Simulation summary

CdGe2 [R-3m] by PBEsol => wavenumber of the lowest-lying optical phonon at the Brillouin zone centre (negative if imaginary) 60.80 1/cm
MoCr4In [F-43m] by r2SCAN => bulk modulus B 229 GPa
Si2CN4 [Aea2], -1% uniaxial strain along [010] by GFN1-xTB (tight binding) => average volume per atom 14.3 Å^3/atom
Mg2Cd2ZnTe5 [Cm] by PBEsol => crystal density 4.978 g/cc, ⟨d_NN⟩ 2.730 Å, cell length a 14.96 Å, b-axis lattice constant 4.510 Å, c 11.08 Å, cell angle beta (conventional cell) 119.3 degrees
Sn2Cd2S3Se [Pmm2] by r2SCAN => harmonic average of the effective mass of holes over crystal directions 0.741 m_e, median of the energy distribution of optical transitions 4.325 eV
Mn7Ge [Fm-3m] by TM (remark: doubtful: it includes the strain energy of another functional's geometry) => formation energy from the elements 0.35 eV/atom
Ga13C2 [R-3m] by BEEF-vdW => average volume per atom 20.7 Å^3/atom
α-Ga2O3 [R-3c], +2.25% shear strain between [11-20] and [1-100] by r2SCAN => median of the energy distribution of optical transitions 10.64 eV, E_strain 1.671 meV per atom, shear stress 2.476 GPa